Crystal	Space group	System	Theory	Remark	Result
amorphous Ga-Zn oxide (Ga:Zn = 1:1)	-	O atom (neighbours Ga at 1.81 Å (which has 4 O), Zn at 1.89 Å (4 O), Ga at 1.90 Å (3 O); 2.96 Å from the defect) at an O vacancy (charge 0; the missing O was bonded to 1 Ga and 2 Zn; nearest metals Ga at 1.5 Å, Zn at 1.8 Å, Zn at 2.1 Å, Ga at 2.8 Å and Ga at 3.3 Å)	r2SCAN with a full core hole	such values missed their lab check; a learned potential made the glass	O K-edge XAS onset shift vs. the same atom in the defect-free structure -0.71 eV; centre-of-gravity shift of the O K-edge absorption spectrum with respect to the same atom in the defect-free cell -0.01 eV
hydroxylated monoclinic ZrO2(-111), with 4.5 bridging OH per nm²	-	surface Zr atom (bonded to 7 O; 1.6 Å below the adsorbate-free surface's top heavy atom) beside intact adsorbed acetone, coverage 0.75 per nm²	r2SCAN on r2SCAN+rVV10 geometries	a bond of the surface opens	Bader atomic charge q(Zr) in the electronic ground state 2.65 e; final-state partial charge on Zr from Bader analysis, including the charge of the core hole 2.71 e
missing O atom with H added, near the boundary of amorphous HfO2 on amorphous Al2O3	-	5.5 Å into the amorphous HfO2 from interface 1	r2SCAN	one site in one model; the passivant doesn't stay bonded at the defect; includes a wider rearrangement of the stack; an unsure charge correction; the same calculation in HSE06 missed its lab check	+3/+1 CTL referenced to the VBM of amorphous HfO2 2.44 eV
diffusion of the Si self-interstitial along the coincidence interface of B20 CoSi(001) with N-terminated TiN(111)	-	matched at 6:15 surface cells, rotated by 0°, TiN strained by 1.5% and -2.4%	r2SCAN	this method missed its lab check; an idealized interface; the defect's lowest form includes an antisite, and might come apart; the host has moments that may be an artifact; not relaxed in its magnetic state; r2SCAN probably overstates its magnetism; the interface was relaxed in a higher electronic state	E_segr vs the same defect in bulk CoSi (<0 = bound) -5.97 eV
oxidative addition reaction Ru(dmbd)(CO)2 + HF → RuH(dmbd)F(CO)2 in the gas phase	-	dmbd: 2,3-dimethylbutadiene	ωB97X-D3(BJ)	-	reaction entropy change ΔS at 298 K and a pressure of 1 bar -146.0 J/(mol K); zero-point energy correction to the reaction enthalpy 5.8 kJ/mol
(-111) surface of β-ZrF4	-	ligand transfer F* + Zn(CH3)2 → CH3* + ZnF(CH3), which hands CH3 to a top Zr atom (originally bonded to 6 F), 1.80 nm² cell	RPBE//r2SCAN+rVV10	r2SCAN+rVV10 missed its lab check on barriers	ΔE‡ relative to the adsorbed state 0.88 eV; transition-state energy relative to the separated reactants 1.20 eV; activation energy of the reverse reaction, measured from the adsorbed products 0.07 eV; overall activation energy with desorption included, taken as the largest climb from any state to a later one 1.40 eV
transition state of the gas-phase protolysis Ir(hfac)(CO)2 + HI → IrI(CO)2 + Hhfac	-	singlet path, step 2 of 2; Hhfac: hexafluoroacetylacetone (enol), hfac: hexafluoroacetylacetonate	ωB97X-D3(BJ)	-	d(H–O) for the bond formed by the reaction 1.88 Å; Mayer bond index of the H-O bond that the reaction creates 0.03
amorphous InZnO_x (In/Zn = 1/2)	-	O atom (neighbours Zn at 1.94 Å (which has 4 O), In at 2.14 Å (5 O), In at 2.19 Å (6 O), Zn at 2.50 Å (4 O); 2.73 Å from the defect) at interstitial H (charge -1; as H on metal; nearest metals Zn at 1.6 Å, Zn at 1.7 Å, Zn at 3.2 Å, Zn at 3.2 Å and Zn at 3.2 Å)	r2SCAN	such values missed their lab check; a learned potential made the glass; usually not the lowest form at this charge	¹⁷O C_Q -2.30 MHz; EFG asymmetry parameter η 0.70
RuAl	Pm-3m	Si-O pair (Si on Al's site and interstitial O), CsCl type structure, 108-site supercell, 3.36 Å apart, sharing no host neighbours, O beside 2 Al	r2SCAN	-	change in relaxation volume upon pair formation 0.1 Å3; maximum displacement d_max of the host atoms 0.32 Å; net Bader charge of silicon 0.58 e; shortest Si-Ru interatomic distance 2.50 Å; off-center displacement of Si 0.07 Å; net Bader charge of oxygen -1.42 e
the reaction Ni(CH2CHCH2)Cp(g) + 2 SiH4(g) → NiSi2(s) + CpH(g) + 3/2 C2H2(g) + 9/2 H2(g)	-	-	optB88-vdW//rev-vdW-DF2	this method missed its lab check, putting depositions too far uphill	ΔE_rxn (electronic) 1.70 eV; Gibbs reaction energy at 200 °C, all gases at 1 bar each -1.01 eV; Gibbs reaction energy at 300 °C, all gases at 1 bar each -1.50 eV; Gibbs reaction energy at 400 °C, all gases at 1 bar each -2.00 eV
quartz-type GeO2	-	Al incorporated on the Ge sublattice adjacent to F incorporated on the O sublattice, charge -1, spin 1/2, about C1 symmetry, nucleus: O with 2 Ge at 1.73 to 1.76 Å, 3.29 Å from the atom with the most spin	DD-PBE0 on HSE06 geometries	this charge is never the stable one	a_iso(¹⁷O) -11.8 MHz; electron–nuclear dipolar coupling constant T for ¹⁷O (A∥ = A_iso + 2T) -0.88 MHz; ¹⁷O NQCC -7.60 MHz; net spin within the atom's Voronoi cell 0.014 electrons
reaction Co(tmeda)Cl* → Co(tmeda)* + Cl* on Co/Si-terminated CoSi2(110)	-	tmeda: tetramethylethylenediamine	r2SCAN+rVV10//rev-vdW-DF2	the same calculation in rev-vdW-DF2 missed its lab check; only an estimate, as no saddle converged; the top lies below the separated reactants or products	forward barrier Ea,fwd, referenced to the adsorbed reactant -0.20 eV
bond scission in Mo(HCl)(NH)* to give Mo(NH)* and HCl* on a β-Mo2N(001) slab terminated by Mo and N atoms	-	-	harmonic transition-state theory on RPBE//rev-vdW-DF2	-	log10 of the forward rate constant in s⁻¹ at 200 °C 8.1; log10 of the forward rate constant in s⁻¹ at 300 °C 8.8; log10 of the forward rate constant in s⁻¹ at 400 °C 9.4
amorphous In-Ga-Zn-O (In:Ga:Zn = 1:1:2)	-	O atom (bonded to 1 In, 1 Ga and 2 Zn; 3.74 Å from the defect) at an O vacancy (charge +2; the missing O was bonded to 1 Ga and 3 Zn; nearest metals Zn at 1.7 Å, Zn at 2.4 Å, Ga at 2.4 Å, Zn at 3.0 Å and Ga at 3.3 Å)	LAK on r2SCAN geometries	such values missed their lab check; a learned potential made the glass; includes a lasting rearrangement of the glass	¹⁷O C_Q -3.03 MHz
W	Im-3m, no. 229	kink in the step along [1-11] on the (110) surface, unreconstructed, from the vicinal (17 14 -5) surface with kinks 11.8 Å apart and terraces 9.2 Å wide	PBEsol	-	drop in kink creation energy on geometry optimisation 205 meV; additional missing neighbours per kink compared with the unkinked step (within 3.28 Å) 1.33
Ti2N	P42/mnm, no. 136	vacancy-assisted K migration, on Ti's site, paired with a vacancy of Ti	r2SCAN	this method missed its lab check	diffusion activation energy at constant vacancy concentration 1.61 eV